First-principles data

second intermediate in the aqueous cleavage of the Hf-N bond of Hf(NH2)3-NHHf(NH2)3 (a cluster model of a nitrogen-rich nitride of Hf) by F⁻, 3 further explicit waters, etchant at 1 mol/L, a path on which the metal first binds the new group; at this point: with the bond whole and a new group other than water on the metal by ωB97M-V/SMD//B3LYP-D4 -> Wiberg bond order (WBO) of the hafnium–nitrogen bond to the leaving group 0.36, intrinsic atomic orbital (IAO) charge on the Hf center 1.49 e, partial charge on the leaving nitrogen from intrinsic atomic orbital analysis -0.96 e